Task: estimate the r2SCAN+rVV10 result for a surface Ru atom (bonded to 9 Ru, and to F of the adsorbate; level with the adsorbate-free surface's top heavy atom; one of 6 alike) beside reacted XeF2 (split into Xe (on Ru) and 2 × F (on Ru)) on adsorbate-free Ru(0001) (surface concentration Γ = 0.99 nm⁻²) (remark: other products may be lower).
Answer: shortest Ru-Ru bond distance 2.57 Å, maximum Ru–Ru bond length 2.74 Å and distance from surface Ru to the bonded F atom of the adsorbate 2.26 Å

Task: estimate the a mean-field microkinetic model on optB88-vdW//rev-vdW-DF2 (worse than guessing on published processes) result for thermal ALD of NiSi2 on Si-terminated NiSi2(111) from Ni(Me-amd)2, then SiCl4, then H2 (doses: 10 Pa for 2 s then 100 Pa for 10 s then 100 Pa for 10 s, with 5 s purges, Me-amd: N,N'-dimethylacetamidinate) (remark: this model missed its lab check; growth from the precursor alone may be false; the precursor already loosens a ligand as it lands; the model has no sink for the precursor's carbon, so any that stays limits growth; saturation is unsure, as dense layers rebuild the surface; self-limited growth, off the film's composition, with solid C favoured).
Answer: net per-cycle Ni growth at 300 °C 1.3 atoms/nm² and net per-cycle Si growth at 300 °C 0.061 atoms/nm²

Q: What does LAK + Boltzmann transport with a constant mean free path give for magnesium palladium phosphide (MgPd5P) in P4/mmm (r²SCAN geometry) (remark: the same calculation in r2SCAN missed its lab check; the mean Hall coefficient's sign depends on the scattering that is assumed)?
A: The apparent charge-carrier density from the modulus of the mean Hall constant at 295 K is 1.84 ×10²² cm⁻³ and the Hall mobility per nm of mean free path at 295 K is 1.89 cm²/Vs.

Task: estimate the rev-vdW-DF2 result for MoBr_ads + H_ads -> Mo_ads + HBr_ads on t-MoSi2(112) (Si-terminated).
Answer: r(Mo···Br) of the scissile bond in the transition structure 4.38 Å, r(Br···H) of the newly forming bond in the transition structure 1.66 Å, ν_imag of the transition state (magnitude, slab frozen) 217 cm^-1, net QTAIM charge on the adsorbate in the transition state -0.23 e and zero-point energy correction to the forward activation energy -0.11 eV

Q: What does HSE06-D3(BJ)//r2SCAN+rVV10 give for the reaction Al* + 3 F* + 3 Hacac(g) → Al vacancy + Al(acac)3(g) + 3 HF(g) at a top Al atom (originally bonded to 5 F) on AlF3 (amorphous) (A = 1.39 nm² per surface cell) (remark: r2SCAN+rVV10 missed its lab check on which materials etch; one site of one small amorphous model)?
A: The overall reaction energy, normalised to the number of atoms removed is 2.76 eV.

Q: What does HISS give for an O vacancy near the interface of monoclinic ZrO2(001) on amorphous SiO2 (5.9 Å into the monoclinic ZrO2 from interface 1, at a site bonded to 3 Zr) (remark: one site in one model; one charge is only metastable; the same calculation in HSE06 missed its lab check)?
A: The (-1/-2) charge transition level above the VBM of monoclinic ZrO2 is 6.11 eV.

Task: estimate the rev-vdW-DF2 result for O in place of one Pt atom 2.3 Å below the Pt(111) surface (O relaxes off the site) (remark: metastable, as the impurity lies over 1 eV lower away from the site).
Answer: vertical position of O above the clean surface's outermost atoms -2.71 Å, off-site displacement of O 1.45 Å, nearest-neighbor O–Pt distance 1.99 Å, O Bader charge -0.66 e and greatest distance moved by a host atom 0.26 Å

Q: What does r2SCAN+rVV10 give for the reaction O-H* + Hf(MeCp)2Me2 → O-Hf(MeCp)2Me* + CH4 (Hf(MeCp)2Me2 = dimethylbis(methylcyclopentadienyl)hafnium) at a full inhibitor layer of (dimethylamino)trimethylsilane (bound by SiMe3(NMe2) + H* → SiC3H9* + C2H7N; 2.5 per nm²) on amorphous HfO2 surface with an OH density of 6.7 nm⁻² (slab cell with a surface area of 1.19 nm²) (remark: not checked against measurements; a surface atom is drawn up, over an unknown barrier; an unconfirmed saddle; one patch of a glass that a learned potential made)?
A: The saddle-point energy relative to the isolated reactants is 1.68 eV, the reaction barrier from the adsorbed state is 2.42 eV and the shift of the transition-state energy by the inhibitor, inhibited less uninhibited surface, each at its best site is 2.19 eV.

Q: What does DFT-HSE06 give for interstitial O in a stack of amorphous Al2O3 sandwiched between TiN(001) electrodes (at a depth of 2.5 Å into the electrode from interface 1, 8.6×10¹³ cm⁻²) (remark: one site in one model; the defect moves or rebonds away from this site; includes a wider rearrangement of the stack; only its sign was checked against measurements)?
A: The electron injection barrier shift (positive = EWF increase) is -0.10 eV.

Q: What does ωB97M-V//ωB97X-D3(BJ) give for cleavage of the SnCl2(OH)–OH bond in gas-phase SnCl2(OH)2 (remark: not checked against measurements)?
A: The energy required to break the bond at T = 0 K is 3.64 eV.

Task: estimate the r2SCAN+rVV10 result for one Ir atom on free-standing monolayer 1T-HfSe2 with one Se vacancy in the upper face (where it lands from above).
Answer: Bader charge on the Ir atom -1.15 e and shortest Ir-Hf distance 2.52 Å

Task: estimate the r2SCAN+rVV10 result for the reaction Pt(MeCp)Me3 → C9H15Pt* + H* (dissociative adsorption) on adsorbate-free Ir(111) (lateral cell area of 1.02 nm²) (remark: this method missed its lab check on barriers).
Answer: energy barrier measured from the adsorbed state 0.53 eV, energy of the transition state above the separated reactants -0.80 eV, barrier for the reverse reaction 1.03 eV and overall energy barrier (largest rise from any state to a later one) 0.53 eV

Q: What does r2SCAN+rVV10 give for SiH(NMe2)3 adsorbed on hydroxylated anatase TiO2(001), with 4.7 terminal OH per nm² (undissociated, 0.78 molecules/nm²) (remark: the real surface's reconstruction is left out; at best metastable, as a reacted form is lower in r2SCAN+rVV10)?
A: The net Bader charge of the adsorbate is 0.17 e and the adsorbate-induced shift of the vacuum level is -1.08 eV.

Q: What does rev-vdW-DF2 give for MoF6 adsorbed on NH-precovered Mo(110) with 5.3 NH per nm² (lateral cell area: 1.12 nm²) (remark: this method missed its lab check on clean surfaces; the layer rearranges into a higher form than its reference, and a lower one may exist)?
A: The E_ads (negative if bound) is -2.57 eV and the adsorption energy penalty vs. the clean surface (positive = weaker binding) is 0.03 eV.

Q: What does r2SCAN+rVV10//PBE0-D3(BJ) give for the gas-phase reaction SiBr(CH3)3 → C2H6 + SiBrCH3 (remark: not checked against measurements)?
A: The 298 K enthalpy of reaction is 261.3 kJ/mol.

Q: What does DFT-HSE06 give for a N-for-O substitution adjacent to a C-for-Al substitution in corundum (Al2O3) (ground-state configuration in each charge state) (remark: not checked against measurements)?
A: The ΔE^f (q = 0, hydrostatic, ΔV/V0 = -1.5%) is 18 meV, the ΔE^f (q = 0, hydrostatic, ΔV/V0 = +1.5%) is -28 meV, the formation energy at -2% (001) biaxial strain relative to the unstrained crystal, q = 0 is -258 meV, the formation energy at +2% (001) biaxial strain relative to the unstrained crystal, q = 0 is 189 meV, the ΔE_form (-1% strain, uniaxial stress ∥ [100], q = 0, most stable orientation) is -54 meV and the ΔE_form (+1% strain, uniaxial stress ∥ [100], q = 0, most stable orientation) is 20 meV.